r2SCAN+rVV10 run on TiGe2O6 [No. 15] finished: Wulff-shape surface energy Σγ_hkl A_hkl/ΣA_hkl = 0.87 J m-2, dominant facet family's share of the equilibrium crystal shape (ECS) area = 45 %, particle flatness (Wulff model) = 1.05, elongation of the crystal's equilibrium form = 1.42, sphericity of the Wulff shape = 0.86, formation energy of a 5 nm nanoparticle = -2.215 eV atom⁻¹
r2SCAN run on Nd3SbO7 [No. 63] finished: volume = 14.6 A^3/atom
r2SCAN run on CoAl4 [No. 65], Si in an interstitial position (remark: with one Al atom pushed out of its site) finished: V(host + one Si atom) − V(host) = 4.7 Å3
r2SCAN run on Zr2Ti3Ge4 [Pnma], (001) surface finished: work function = 4.04 eV
r2SCAN run on Tm3Mg2Al [No. 123], elements: metals finished: ΔE for the lowest-energy site swap of two unlike atoms = -0.19 eV
the study of adsorption in HSE06+D4 (starting from r2SCAN's structures) run on CaSn(BO3)2 [No. 148], (01-12) slab finished: OH adsorption energy (HSE06+D4) = 1.45 eV
r2SCAN run on gamma2-Mn5Al8 finished: elongation of the crystal's equilibrium form = 1.01, particle flatness (Wulff model) = 1, Wulff-shape surface energy Σγ_hkl A_hkl/ΣA_hkl = 1.39 J m-2, formation energy of a 5 nm nanoparticle = -0.021 eV atom⁻¹, sphericity of the Wulff shape = 0.95
r2SCAN run on MoTc2P12 [No. 15] finished: volume = 15.5 A^3/atom
r2SCAN run on W31Sn [No. 225], (331) slab finished: surface formation energy = 3.55 J m-2
PBEsol run on MoSi [No. 129], dilute Fe impurity finished: dilute heat of solution of Fe = 0.46 eV, Fe solution enthalpy at saturation = 0.94 eV, volume change per Fe solute atom = -4.9 Å3
r2SCANh run on Y8MnTi4Sn3O28 [No. 10] finished: calculated band gap in the presence of spin-orbit coupling = 3.59 eV, density ρ = 5.58 g/cm3, E_hull (compound itself excluded from the hull) = 8 meV atom⁻¹
r2SCAN+rVV10 run on Mg2ZnTe3 [No. 9], neutral vacant Te site finished: total magnetic moment change ΔM upon vacancy formation = 0.00 Bohr magnetons
r2SCAN+rVV10 run on Cu2HgSnTe4 [I-42m], (102) surface finished: surface formation energy = 0.47 J m-2
r2SCAN+rVV10 run on Y6Ga3O2 [No. 139], (001) slab finished: surface formation energy = 0.99 J m-2
r2SCANh run on Zr4Mo7TeO32 [No. 1] finished: calculated electronic band gap = 4.07 eV
RPBE run on In3GaSb4 [No. 121], (102) slab (remark: relaxed again to a volume 9% larger than its try's) finished: DFT-RPBE adsorption energy E_ads of H = 0.79 eV